Computed values

Compound  System  Method  Remark  Result
amorphous Ta53Bi47 oxide  -  r2SCAN+rVV10  a learned potential made the glass  k_min(300 K) in the Cahill-Pohl model 0.60 W/(m K); high-temperature amorphous limit of thermal conductivity (Cahill–Pohl) 0.63 W/(m K); compressional wave velocity 3.34 km/s; transverse acoustic velocity 1.79 km/s
amorphous Al80Si12B8 oxynitride with 27% N  -  r2SCAN+rVV10  a learned potential made the glass  mean Born effective charge of aluminum 2.74 e; mean Born effective charge of boron 2.02 e; mean Born effective charge of nitrogen -2.19 e; mean Born effective charge of oxygen -1.91 e; mean Born effective charge of silicon 3.05 e
amorphous Hf0.5Mg0.26Al0.24O0.648N0.648  -  r2SCAN+rVV10  a learned potential made the glass; this method failed its lab check; its conductivities tend to be low  k_AF (T = 600 K) 0.959 W/(m K)
amorphous Al0.61Si0.3Hf0.09O0.694N0.667  -  r2SCAN  a learned potential made the glass  static relative permittivity 9.831
amorphous In2O3  holes trapped by the film itself, mean over sites  HSE06  this method failed its lab check; a learned potential made the glass  (2+/1+) defect level above the top of the valence band 1.71 eV; (2+/1+) defect level below the bottom of the conduction band 0.41 eV; (1+/0) defect level above the top of the valence band 0.68 eV; donor ionization energy (1+/0) 1.44 eV; (2+/0) defect level above the top of the valence band 1.19 eV; (2+/0) defect level below the bottom of the conduction band 0.93 eV
amorphous (SnO2)0.534(ZnO)0.304(ZrO2)0.115(In2O3)0.047  -  r2SCAN+rVV10  a learned potential made the glass  isochoric specific heat capacity from harmonic phonons at 100 K 0.176 J g⁻¹ K⁻¹; isochoric specific heat capacity from harmonic phonons at 150 K 0.259 J g⁻¹ K⁻¹; isochoric specific heat capacity from harmonic phonons at 200 K 0.323 J g⁻¹ K⁻¹; isochoric specific heat capacity from harmonic phonons at 250 K 0.371 J g⁻¹ K⁻¹; isochoric specific heat capacity from harmonic phonons at 300 K 0.405 J g⁻¹ K⁻¹; isochoric specific heat capacity from harmonic phonons at 400 K 0.449 J g⁻¹ K⁻¹
amorphous SiO2  P on Si's site  HSE06  this method missed its lab check; a learned potential made the glass; HSE06 spreads holes too much in silica; often inside a band  1σ site-to-site variation in the vertical trap level above E_V, charge state change 0 to -1 0.19 eV
amorphous Fe62Co26Zr12  -  r2SCAN  a learned potential made the glass  volumetric mass density 7.783 g cm⁻³; mean coordination number 12.675; average distance between bonded atoms 2.649 Å; formation energy E_f 0.024 eV per atom
amorphous Si0.53Al0.47O1.586N0.119  -  r2SCAN+rVV10  a learned potential made the glass  dielectric constant (electronic part) 2.55; static relative permittivity 5.96
amorphous Si39Te61  -  r2SCAN+rVV10  a learned potential made the glass  isochoric specific heat capacity from harmonic phonons at 500 K 0.271 J g⁻¹ K⁻¹; isochoric specific heat capacity from harmonic phonons at 600 K 0.274 J g⁻¹ K⁻¹
amorphous (ZnO)0.646(GeO2)0.312(In2O3)0.042  -  r2SCAN+rVV10  a learned potential made the glass; this method failed its lab check; its conductivities tend to be low  k_AF (T = 600 K) 0.758 W/(m K)
amorphous Ge12As31Sb9Se48  -  r2SCAN+rVV10  a learned potential made the glass  density d 4.60 g cm⁻³